DFT results

1. bare Ru(0001) surface, surface Ru atom (bonded to 9 Ru, and to Cl and Mo of the adsorbate; 0.1 Å above the adsorbate-free surface's top heavy atom) beside reacted MoOCl4 (split into ClMoO (on Ru) and 3 × Cl (on Ru)), adsorbed at an areal density of 0.99/nm²: r2SCAN+rVV10 (remark: other products may be lower) shortest Ru-Ru bond distance 2.62 Å, longest Ru–Ru bond length 2.87 Å, substrate–adsorbate bond distance d(Ru–Cl) 2.47 Å, substrate–adsorbate bond distance d(Ru–Mo) 2.50 Å